DFT results

A pair made of a chlorine substitutional on oxygen and a carbon substitutional on oxygen in monoclinic zirconia (P2_1/c) (charge -2, spin 1/2, on the O site with 4 Zr at a mean 2.21 Å and the O site with 3 Zr at a mean 2.09 Å, about C1 symmetry, nucleus: Zr with 7 O at 2.06 to 2.28 Å, 3.11 Å from the atom with the most spin) was studied in DD-PBE0 on HSE06 geometries (remark: hardly checked against measurements for such a metal; much of the isotropic part may be the PAW potential's error; the isotropic part is numerically unsure by about 3 MHz; the orbital term is left out, and may be large; the isotropic part lacks core polarization), where its ⁹¹Zr isotropic hyperfine coupling constant equals 32.3 MHz.